We ran SCAN+rVV10 on Zr3SeS (Cmcm) (remark: doubtful: it includes the strain energy of another functional's geometry) and found that its formation energy is -1.3 eV/atom.

We ran DFT-PBEsol on CdHg2SSe2 (Cmc21) and found that its formation energy is -0.3 eV/atom.